{"compound": "diamond cubic elemental silicon", "system": "pair made of a C interstitial and a N interstitial, charge 0, spin 1/2, about Cs symmetry, nucleus: Si with 4 Si at 2.33 to 2.36 Å, 3.15 Å from the atom with the most spin, mean of 2 alike", "method": "r2SCAN on HSE06 geometries", "remark": "the isotropic part lacks core polarization", "isotropic HFCC of ²⁹Si [MHz]": -36.9, "anisotropic ²⁹Si hyperfine constant b (A∥ = a + 2b) [MHz]": -4.61}